{"formula": "4H-SiC", "case": "carbon-carbon pair (C_i–C_i), 4H polytype, charge state +1, point group Cs", "xc": "r2SCAN meta-GGA", "carbon–carbon bond distance (shortest in the defect centre) [angstrom]": 1.327, "net spin magnetic moment [μ_B]": 1}